First-principles data

Q: What does DFT-r2SCAN give for VFeMnTe₃ (R3m)?
A: The density is 6.48 g/cm³, the energy above competing phases is 117 meV/atom and the cohesive energy is 3.58 eV/atom.

Q: What does r2SCAN+U give for FeAgCsF₆ (C2/c)?
A: The energy of formation is -2.34 eV/atom.

Q: What does DFT-HSE06 give for Be₂Mg₂TeSe₃ (C2)?
A: The computed least direct gap is 3.12 eV, the density is 3.94 g/cm³ and the energy above competing phases is 67 meV/atom.

Task: estimate the HSEsol result for CuNaS (P6₃/mmc).
Answer: computed band gap 1.51 eV

Task: estimate the r2SCAN+U result for LiVO₆S (Pna2₁) (remark: the crystal is unstable).
Answer: oxidation limit against Li 4.09 V and reduction limit against Li 5.77 V

Q: What does r2SCAN+rVV10 give for CdAgTlTe₂ (I4̄m2)?
A: The energy of formation is -0.31 eV/atom.

Task: estimate the DFT-r2SCAN result for NiBO₃ (R3̄).
Answer: volume 8.2 Å³/atom

Q: What does DFT-HSE06 give for LuOF (R3̄m)?
A: The net moment is 0.00 μB/atom.